With r2SCAN+rVV10, we obtain for a surface Co atom (bonded to 9 Co, and to Mo of the adsorbate; 0.1 Å below the adsorbate-free surface's top heavy atom) beside reacted MoOCl4 (split into Cl2MoO (on Co) and 2 × Cl (on Co)) on pristine Co(0001) (coverage 1.19 per nm²) (remark: other products may be lower) a smallest bond length d(Co–Co) of 2.34 Å, a longest Co-Co bond distance of 2.66 Å and a substrate–adsorbate bond distance d(Co–Mo) of 2.22 Å.